First-principles data

At the DFT (r2SCAN) level, NiRuAs6 (C2/m) shows an enthalpy of formation of -0.29 eV/atom.
According to DFT (r2SCAN), orthorhombic Er2Cu2O5 (Pna21) has an enthalpy of formation of -2.52 eV/atom.
According to DFT (r2SCAN), tetragonal Zr3Pd4Sb4 (I-42m) has an enthalpy of formation of -0.83 eV/atom.
At the r2SCAN+rVV10 level, triclinic MnIn2Se3S (P1) shows an enthalpy of formation of -0.77 eV/atom.
At the DFT (r2SCAN) level, ScRhAs (Pnma) shows an enthalpy of formation of -1.21 eV/atom.
According to DFT (r2SCAN), orthorhombic HfZr2FeRh2Al3 (Amm2) has an enthalpy of formation of -0.70 eV/atom.
At the DFT (r2SCAN) level, monoclinic V2CrAs4 (C2/m) shows an enthalpy of formation of -0.37 eV/atom.
According to DFT (r2SCAN), tetragonal Y2RuAu (P4/mmm) has an enthalpy of formation of -0.67 eV/atom.
At the r2SCAN+rVV10 level, monoclinic AuNpI6 (C2/m) shows an enthalpy of formation of -0.67 eV/atom.
According to DFT (r2SCAN), Sr2RuCuN (P4/mmm) has an enthalpy of formation of -0.28 eV/atom.
At the DFT (r2SCAN) level, orthorhombic Ag5In2 (Cccm) shows an enthalpy of formation of -0.03 eV/atom.
According to DFT (r2SCAN), orthorhombic SrAg2AlS4 (I222) has an enthalpy of formation of -1.08 eV/atom.
According to r2SCAN+U, BaLu2CoO5 (Pnma) has an enthalpy of formation of -3.13 eV/atom.
At the DFT (r2SCAN) level, Sc5Bi3S (P63/mcm) shows an enthalpy of formation of -1.05 eV/atom.
At the r2SCAN+rVV10 level, C7H15BrN2O (P21) shows an enthalpy of formation of -0.22 eV/atom.
According to r2SCAN+rVV10, monoclinic CsCrSnSe4 (Pm) has an enthalpy of formation of -0.89 eV/atom.